First-principles data

crystal & symmetry & system & functional & remark & result \\
\hline
RhAl & Pm$\bar{3}$m & under [110] uniaxial tensile stress & r2SCAN & past the first instability in r2SCAN & volume strain ε$_V$ in tension at ε = 25% 16.4 %; volume strain ε$_V$ in tension at ε = 27.5% 18.3 %; volume strain ε$_V$ in tension at ε = 30% 20.2 % \\
α-quartz SiO$_2$ & P3$_2$21 & complex of the H interstitial and a P-on-Si substitution, total magnetic moment 0 μB for q = +2 and 1 μB for q = +1 & HISS & it has rearranged away from the named sites; one charge is never the lowest (negative U); the pair isn't bound at some charges; one vibration describes it poorly; from an extrapolated curve; such values missed their lab check & Huang–Rhys factor S for relaxation in charge state +1 from the geometry of charge state +2 110 \\
gas-phase protolysis Ni(acac)2 + (CH3)3CNH2 → Ni((CH3)3CNH)(acac) + Hacac & - & Hacac: acetylacetone (enol), acac: acetylacetonate & collision-limit rate theory on PW6B95-D3(BJ)//ωB97X-D3(BJ) & the same calculation in ωB97M-V missed its lab check on rates; no saddle was found, and the real rate may be far lower; a ground state's spin is unsure & log10 of the upper-bound bimolecular rate constant in cm³/(molecule·s) at 100 °C (high-pressure limit) -25.0; log10 of the upper-bound bimolecular rate constant in cm³/(molecule·s) at 200 °C (high-pressure limit) -21.6; log10 of the upper-bound bimolecular rate constant in cm³/(molecule·s) at 300 °C (high-pressure limit) -19.4; log10 of the upper-bound bimolecular rate constant in cm³/(molecule·s) at 400 °C (high-pressure limit) -17.9 \\
near-interfacial V_O defect with one N atom added, a-HfO$_2$ on a-SiO$_2$ & - & a-HfO$_2$ side of interface 1, d = 5.5 Å & HSE06 & one site in one model; this method missed its lab check & isotropic O-17 hyperfine coupling constant of the atom with the largest spin density, charge state +2 -42.9 MHz \\
SiH2Cl2 adsorbed on Si-terminated TaSi2(10-12) precovered with 3.9 N(CH3)2 per nm² & - & 1.53 nm² cell & r2SCAN+rVV10//rev-vdW-DF2 & a rough estimate, and no saddle & energy for the molecule to squeeze through the adlayer, with the gas-phase molecule as zero 0.37 eV \\
clean Rh(111) & - & ordered monolayer of the phosphonic acid C6H6F9O3P (R-PO(OH)2 → RPO3H* + ½ H2, R = 1H,1H,2H,2H-perfluorohexyl), 2.68 molecules/nm², 1 per cell & optB88-vdW on rev-vdW-DF2 geometries & not checked against measurements & grafting energy per molecule from the vapour onto the ungrafted surface (favourable when negative) -2.04 eV \\
a-Ga$_2$O$_3$ & - & O atom (bonded to 3 Ga; 3.10 Å from the defect) at an O vacancy holding one H (charge -1; as H on metal; the missing O was bonded to 3 Ga; nearest metals Ga at 1.7 Å, Ga at 1.7 Å, Ga at 2.0 Å, Ga at 3.3 Å and Ga at 3.3 Å) & r2SCAN & not checked against measurements; a learned potential made the glass; metals trap two of the electrons; without the cell's charged background, about 0.2 eV higher per unit of positive charge; with the core hole its sign may differ & initial-state O 1s core-level binding energy shift relative to the O average in the defect-free film 0.38 eV; initial-state O 1s core-level binding energy shift relative to the same atom in the defect-free structure -0.12 eV \\
non-crystalline In-Zn oxide of metal composition In:Zn = 1:2 & - & H atom (of a hydroxyl; nearest O at 0.968 and 2.46 Å; its O has In at 2.10 Å (which has 6 O), Zn at 2.11 Å (4 O), Zn at 2.43 Å (5 O)) at interstitial H (charge +1; as a hydroxyl; nearest metals Zn at 2.5 Å, In at 2.6 Å, Zn at 2.6 Å, Zn at 2.6 Å and In at 3.0 Å) & HSE06 on r2SCAN geometries & such values missed their lab check, which had only other elements; a learned potential made the glass; includes a lasting rearrangement of the glass & quadrupolar coupling C_Q(²H) 0.300 MHz; quadrupolar asymmetry parameter η$_Q$ 0.04 \\